Simulation summary

intermetallic Rh₂Pd₃ (space group R3̄m, #166), +1.6% uniaxial strain along [1-100], other dimensions held / r2SCAN meta-GGA / nearest-neighbor distance averaged over all atoms: 2.694 angstrom / minimum first-shell distance around Pd: 2.737 angstrom / longest Pd bond length in the first coordination shell: 2.800 angstrom
diniobium carbide (space group P3̄m1, #164), +2.4% shear strain between [1-100] and [11-20] / r2SCAN meta-GGA / nearest-neighbor distance averaged over all atoms: 2.181 angstrom / minimum first-shell distance around Nb: 2.181 angstrom / longest Nb bond length in the first coordination shell: 2.214 angstrom
tungsten chromium oxide (WCrO₆), nanosheet / r2SCAN meta-GGA / nearest-neighbor distance averaged over all atoms: 1.719 angstrom / vertical distance between the top and bottom atoms: 6.135 angstrom / unit-cell edge length a: 3.572 angstrom / lattice constant b: 3.860 angstrom / Cr-site bond length averaged over the 5 nearest neighbours: 1.845 angstrom
thallium palladium selenide (Tl₂PdSe₂) (space group Immm, #71), on the lattice of K2PdSe2 / r2SCAN meta-GGA / nearest-neighbor distance averaged over all atoms: 2.835 angstrom / Tl-site bond length averaged over the 17 nearest neighbours: 3.773 angstrom
tin monoxide (space group Pmn2₁, #31), +3.6% shear strain between [001] and [010] / r²SCAN+D3(BJ) / nearest-neighbor distance averaged over all atoms: 2.121 angstrom / minimum first-shell distance around Sn: 2.121 angstrom / longest Sn bond length in the first coordination shell: 2.134 angstrom
tantalum tin sulfide (TaSn₂S₆) (space group R3̄, #148), +1.5% shear strain between [11-20] and [0001] / r²SCAN+rVV10 / nearest-neighbor distance averaged over all atoms: 2.497 angstrom / minimum first-shell distance around Ta: 2.469 angstrom / longest Ta bond length in the first coordination shell: 2.471 angstrom
intermetallic Pt₃AgCd₂ (space group P4/mmm, #123), on the lattice of Pt3AgZn2 / r2SCAN meta-GGA / nearest-neighbor distance averaged over all atoms: 2.717 angstrom / Cd-site bond length averaged over the 12 nearest neighbours: 2.771 angstrom
lutetium bismuth oxide (LuBiO₂) (space group R3̄m, #166), +1.5% uniaxial strain along [0001], other dimensions held / r2SCAN meta-GGA / nearest-neighbor distance averaged over all atoms: 2.300 angstrom / minimum first-shell distance around O: 2.259 angstrom / longest O bond length in the first coordination shell: 2.423 angstrom
In₅AlAs₄Sb₂ (space group Pmm2, #25), on the lattice of In5AlP4Sb2 / r2SCAN meta-GGA / nearest-neighbor distance averaged over all atoms: 2.570 angstrom / As-site bond length averaged over the 4 nearest neighbours: 2.580 angstrom
manganese cobalt tin silicide (Mn₄Co₂SnSi) (space group P4̄m2, #115), on the lattice of Mn4Co2SiGe / DFT (PBEsol) / nearest-neighbor distance averaged over all atoms: 2.388 angstrom / Sn-site bond length averaged over the 8 nearest neighbours: 2.493 angstrom
Mg₃SnSe₂Te₂ (space group R3m, #160), +2.4% biaxial strain in the (11-20) plane, other dimensions held / r2SCAN meta-GGA / nearest-neighbor distance averaged over all atoms: 2.890 angstrom / minimum first-shell distance around Te: 2.931 angstrom / longest Te bond length in the first coordination shell: 3.146 angstrom
intermetallic MnFe₂Pt₂Pd₅ (space group P4/mmm, #123), on the lattice of MnFe2Pt2Ni5 / r2SCAN meta-GGA / nearest-neighbor distance averaged over all atoms: 2.524 angstrom / Pd-site bond length averaged over the 12 nearest neighbours: 2.593 angstrom